Task: estimate the optB88-vdW//r2SCAN+rVV10 result for the reaction O-[C4H12NSi]* + HfCp2Me2 → O-Hf(C5H5)2Me* + [C4H12NSi]Me (HfCp2Me2 = bis(cyclopentadienyl)dimethylhafnium) at a full inhibitor layer of bis(dimethylamino)dimethylsilane (bound by SiMe2(NMe2)2 + H* → SiC4H12N* + C2H7N; 2.1 per nm²) on amorphous SiO2 film surface with an areal OH density of 4.1/nm² (simulation cell cross-section 1.45 nm²) (remark: not checked against measurements; a higher saddle may lie on the way; from a constrained structure, not a true saddle; one patch of a glass that a learned potential made; the slab has a lower form).
Answer: transition-state energy relative to the separated reactants 1.75 eV and reaction barrier from the adsorbed state 2.89 eV